Bi3GeSbTe7 (space group P3m1) ((0001) plane strained biaxially by -0.75%) was studied in rVV10, where its atomic volume equals 34.1 Å3/atom.

Br2HMgNa (space group Pmmm) (at p = 1.5 GPa) was studied in CHGNet 0.3.0 (machine-learned potential), where its atomic volume equals 21.3 Å3/atom.